First-principles data

| Compound | Theory | Shortest bond from adsorbate C to surface Ir [Å] | Shortest bond from adsorbate O to surface Ir [Å] | C-H bond length within the adsorbate [Å] | C-C bond length within the adsorbate [Å] | C-O bond length within the adsorbate [Å] |
|---|---|---|---|---|---|---|
| CH3CO on Ir(211) | rev-vdW-DF2 | 1.96 | 2.10 | 1.10 | 1.50 | 1.28 |